the study of adsorption in HSE06+D4 (starting from r²SCAN's structures) gives chalcopyrite-type AgFeS2(100) an E_ads of CO (HSE06+D4) of -0.23 eV. the study of adsorption in HSE06+D4 (starting from r²SCAN+rVV10's structures) predicts that Nb6I13F(010) [No. 36] (slab: large) has an E_ads of CO (HSE06+D4) of -0.84 eV. the study of adsorption in HSE06+D4 (starting from r²SCAN+rVV10's structures) predicts that AgZn3Pd(PO4)3(110) [No. 15] (slab: large) has an E_ads of CO (HSE06+D4) of -0.92 eV. the study of adsorption in HSE06+D4 (starting from r²SCAN's structures) predicts that SmTiO2N(010) [No. 31] has an E_ads of CO (HSE06+D4) of -0.47 eV. the study of adsorption in HSE06+D4 (starting from r²SCAN+rVV10's structures) predicts that perovskite CaHfS3(101) (slab: large) has an E_ads of CO (HSE06+D4) of -0.66 eV. the study of adsorption in HSE06+D4 (starting from r²SCAN+rVV10's structures) gives ZnCoSe2(100) [No. 122] (slab: large) an E_ads of CO (HSE06+D4) of -0.32 eV. the study of adsorption in HSE06+D4 (starting from r²SCAN's structures) gives fluorite-type MnF2(111) an E_ads of CO (HSE06+D4) of -0.36 eV. the study of adsorption in HSE06+D4 (starting from r²SCAN+rVV10's structures) gives LiCuNi2V2O8(100) [No. 12] (slab: large) an E_ads of CO (HSE06+D4) of -0.73 eV.